Simulation summary

PrFe$_4$Sb$_{12}$ (Im$\bar{3}$, No. 204) by DFT (r2SCAN) → average Bader charge of Pr 1.51 e, average Bader charge of Fe -0.04 e, average Bader charge of Sb -0.11 e
Tl$_2$CeUO$_6$ (Fm$\bar{3}$m, No. 225) by DFT (r2SCAN) → average Bader charge of Tl 0.76 e, average Bader charge of Ce 2.40 e, average Bader charge of U 2.99 e, average Bader charge of O -1.15 e
YCoGa3 (Pm-3m) by DFT (r2SCAN) → average Bader charge of Y 1.55 e, average Bader charge of Co -0.43 e, average Bader charge of Ga -0.37 e
NiNb$_3$S$_6$ (P6$_3$22, No. 182) by DFT (r2SCAN) → average Bader charge of Ni 0.81 e, average Bader charge of Nb 1.60 e, average Bader charge of S -0.94 e